Q: What does DFT-r2SCAN give for ordered Ga0.8Al0.2P (I-4)?
A: The calculated band gap is 1.9 eV.